Simulation summary

Within r²SCAN, TiTaMo$_{2}$ (110) (space group P4mm) (11.1 Å thin film) is found to have an average nearest-neighbor distance ⟨d$_{NN}$⟩ of 2.668 Å, a z$_{max}$ − z$_{min}$ of the slab's atomic positions of 8.780 Å and a shortest interatomic distance of 2.594 Å.

Within HSE, the (11-20) surface of ScHfN2 (space group R-3m) (6.3 Å film) (remark: doubtful: it includes the strain energy of another functional's geometry) is found to have an E$_{surf}$ of 3.1 J m⁻².

The (001) surface of HfFeGe (space group P4/nmm) (6.2 Å film) was studied in r2SCAN+rVV10, where its EA equals 3.2 eV.

Within HISS, the (11-20) surface of CoNiCu2 (space group P-6m2) (7.4 Å film) (remark: doubtful: it includes the strain energy of another functional's geometry) is found to have an E$_{surf}$ of 0.8 J m⁻².

Within r²SCAN, the (100) surface of RbLiZnO2 (space group I-4m2) (7.0 Å film) is found to have an EA of 2.2 eV.

The (11-20) surface of Ti (space group R-3m) (4.3 Å film) was studied in r²SCAN, where its E$_{surf}$ equals 2.0 J m⁻². Experimentally, Ti (phase not stated) has a mean surface energy of 1.7 J/m² (high temperature, printed temperature unit doubtful).

Within HSE, neutral antisite platinum on the selenium sublattice (Pt$_{Se}$) (site 1 of 2) in a sheet of Pt$_{2}$SSe$_{3}$ (24-atom supercell) is found to have a calculated width of the largest electronic gap close to E$_{F}$ of 1.918 eV and a calculated energy gap between occupied and unoccupied states of 1.918 eV.

Within HSE, a neutral native gold interstitial (Au$_{i}$) in AuAg$_{4}$In$_{7}$ (space group Amm2) (24-atom cell, chemical potentials of the pure elements) (remark: doubtful: it includes the strain energy of another functional's geometry) is found to have a defect formation enthalpy ΔH$_{f}$ of -0.3 eV.

A neutral native magnesium interstitial (Mg$_{i}$) in Mg$_{3}$Y$_{3}$RhPd$_{2}$ (space group P31m) (27-atom supercell) was studied in HISS, where its density of states within about 0.4 eV of the Fermi energy equals 0.515 states/eV per atom.

TaNb$_{5}$W$_{4}$Mo$_{2}$ (space group I4mm) was studied in GGA-PBEsol, where its density of states within about 0.4 eV of the Fermi energy equals 0.702 states/eV per atom and its ΔE$_{mix}$ vs. P4/mmm Ta$_{3}$W$_{2}$Mo and P4/mmm Nb$_{3}$W$_{2}$Mo equals -0.707 meV/atom.

Within HSE, Ge substituting for Ag (site 2 of 2) in Ag3PSe4 (space group Pmn21) (1 in 12) (remark: doubtful: it includes the strain energy of another functional's geometry) is found to have a ΔE$_{sub}$ of 1.4 eV.

The (110) surface of Ni3Cu (space group P4/mmm) (3.5 Å film) was studied in HSE (remark: doubtful: the run may have ended in a false, metastable or unconverged electronic or spin state), where its density of states within about 0.2 eV of the Fermi energy equals 0.263 states/eV per atom, its spin polarization ratio near the Fermi energy equals -4.50 % and its maximum local spin moment equals 0.899 Bohr magnetons.

A sheet of HgSe was studied in GGA-PBEsol, where its EA equals 4.0 eV.

The (110) surface of Fe5Pt2PdNi2 (space group Pmmm) (4.3 Å film) was studied in HSE (remark: doubtful: the cells may be in different spin or electronic states, so their differences needn't come from the stated change), where its density of states within about 0.2 eV of the Fermi energy equals 0.321 states/eV per atom, its spin polarization ratio near the Fermi energy equals -23.92 % and its maximum local spin moment equals 3.470 Bohr magnetons.

Ca$_{4}$S$_{3}$OCl$_{4}$ (space group C2) was studied in r2SCAN+D3(BJ) (remark: doubtful: the cell and its end members may not have kept one structure), where its ΔE$_{mix}$ vs. C2/m CaOCl and C2/m CaSCl equals -1.196 meV/atom.

orthorhombic CaZrO$_{3}$ was studied in HSE, where its threshold energy for strong absorption (10 per micrometer) equals 5.997 eV, its spectral reflectance at 589 nm equals 11.21 %, its index of refraction at 589 nm equals 2.007, its imaginary refractive index (589 nm) equals 0.000, its index of refraction at 193 nm equals 2.812 and its imaginary refractive index (193 nm) equals 0.425. Measurements on it find a refractive index of 2.05 (orthorhombic perovskite, at 589 nm, least principal value).

Within HISS, the (11-20) surface of InGa2AlP4 (space group P3m1) (7.8 Å film) is found to have a calculated band gap E$_{g}$ of 2.8 eV.

Ir$_{4}$Rh (110) (space group I4/m) (4.3 Å thin film) was studied in r²SCAN, where its work function φ equals 5.2 eV.

Within WC, TiNbAu8 (space group P4/m) is found to have a density of states within about 0.4 eV of the Fermi energy of 0.767 states/eV per atom, a spin polarization ratio near the Fermi energy of 18.41 % and a maximum local spin moment of 0.415 Bohr magnetons.

A substitutional niobium impurity at the cobalt site (Nb$_{Co}$) in delafossite PdCoO$_{2}$ (1 out of 7) was studied in GGA-PBEsol, where its ΔE$_{sub}$ equals -2.6 eV.

Within r²SCAN, TaPtNiCu (space group I$\bar{4}$m2) is found to have a formation energy per atom of -0.4 eV/atom.

A neutral vacancy on the copper sublattice (V$_{Cu}$) in NbCo$_{4}$Cu (space group F$\bar{4}$3m) (24-atom cell, chemical potentials of the pure elements) was studied in r²SCAN, where its defect formation enthalpy ΔH$_{f}$ equals 1.9 eV.

Within HSE12s, Sn substituting for Hf (next to 2 S and 4 Se) in a sheet of Hf2Zr3S7Se3 (1 in 4) is found to have a calculated width of the largest electronic gap close to E$_{F}$ of 1.328 eV and a calculated energy gap between occupied and unoccupied states of 1.328 eV.

Within r²SCAN, a substitutional bismuth impurity at the silicon site (Bi$_{Si}$) in wurtzite-stannite MgCu$_{2}$SiSe$_{4}$ (1 out of 4) is found to have a ΔE$_{sub}$ of 1.6 eV.